First-principles data

AlKSb4 (Pnma, no. 62) by r2SCAN+rVV10 -> electron mass (along b) 0.088 m_e, electron mass (along a) 0.13 m_e, electron mass (along c) 3.5 m_e
MoBeF5 (C2/c, no. 15) by r2SCAN+U -> electron mass (along [101]) 0.57 m_e, electron mass (along [10−1]) 36 m_e, electron mass (along b) 47 m_e